{"compound": "beta-gallium monosulfide", "system": "2D form, 1 layer", "method": "r²SCAN+D4", "CBM depth below vacuum [eV]": 3.69}
{"compound": "Sb4SSe2Te3", "space_group": "Cm", "system": "sheet, 3 layers", "method": "r²SCAN+D3(BJ)", "remark": "doubtful", "CBM depth below vacuum [eV]": 4.81}
{"compound": "SnSi3C4", "space_group": "P3m1", "system": "(11-20) surface, 6.4 Å film", "method": "DFT-LDA", "CBM depth below vacuum [eV]": 4.68}
{"compound": "aluminium oxyfluoride", "space_group": "#59", "system": "2D form, 2 layers", "method": "PBE+D3(BJ)", "CBM depth below vacuum [eV]": 2.31}
{"compound": "ordered Sc0.4In0.4Al0.2N", "space_group": "#44", "system": "(010)-oriented surface, 6.9 Å film", "method": "DFT (PBE)", "CBM depth below vacuum [eV]": 3.28}
{"compound": "3C-carborundum", "system": "(110)-oriented surface, 12.3 Å film, hydrogen-capped", "method": "r2SCAN meta-GGA", "CBM depth below vacuum [eV]": 3.10}
{"compound": "chalcopyrite copper aluminum telluride", "system": "(110)-oriented surface, 10.8 Å film", "method": "RPBE", "CBM depth below vacuum [eV]": 3.97}
{"compound": "ordered AgGa0.5Al0.5O2", "space_group": "#164", "system": "(11-20)-oriented surface, 4.5 Å film", "method": "DFT (PBE)", "CBM depth below vacuum [eV]": 4.23}
{"compound": "In4GaP3As2", "space_group": "R3m", "system": "(11-20) surface, 8.3 Å film", "method": "PBE+D3", "CBM depth below vacuum [eV]": 3.91}
{"compound": "CdHgSSe", "space_group": "R3m", "system": "(11-20) surface, 8.5 Å film", "method": "HSE06 hybrid DFT", "CBM depth below vacuum [eV]": 4.26}
{"compound": "ordered Sc0.5Ga0.5N", "space_group": "#59", "system": "(010)-oriented surface, 9.0 Å film", "method": "DFT (PBEsol)", "CBM depth below vacuum [eV]": 2.74}
{"compound": "LaOBiTe2", "space_group": "#129", "system": "(110)-oriented surface, 8.5 Å film", "method": "HSE06 hybrid DFT", "CBM depth below vacuum [eV]": 3.90}
{"compound": "CdZnPF", "space_group": "P-6m2", "system": "(11-20) surface, 6.1 Å film", "method": "DFT-LDA", "CBM depth below vacuum [eV]": 4.71}
{"compound": "In5GaSe6", "system": "sheet", "method": "SCAN", "remark": "doubtful", "CBM depth below vacuum [eV]": 4.12}
{"compound": "Cs2PtCl3I3", "space_group": "#160", "system": "(11-20)-oriented surface, 16.1 Å film", "method": "DFT (PBEsol)", "CBM depth below vacuum [eV]": 4.67}
{"compound": "ordered AlP0.5As0.5", "space_group": "#160", "system": "(11-20)-oriented surface, 7.9 Å film", "method": "DFT (PBE)", "CBM depth below vacuum [eV]": 4.34}